First-principles data

| crystal | system | functional | remark | result |
|---|---|---|---|---|
| O vacancy in a-InGaZnO4 | O-In1Ga2 sites, averaged | r2SCAN | a learned potential made the glass; not checked against measurements | energy relative to the average O site (charge +2) 0.25 eV |
| Hf2Si2O5N2 in non-crystalline form | reaction Si-O + H2O → Si-OH + H-O of one molecule with one Si-O bond, at one 1.62 Å bond picked for a low transition state and for a low product, with the attacked Si bonded to 3 O and 1 N, and the leaving O to 2 Si at an angle of 132° to the bond, in the product | r2SCAN+rVV10 | a learned potential made the glass; other bonds change too | distance from the attacked Si to the leaving O 2.98 Å; distance from the attacked Si to the molecule's O 1.69 Å; distance from the molecule's O to the transferred H 2.96 Å; distance from the leaving O to the transferred H 0.98 Å |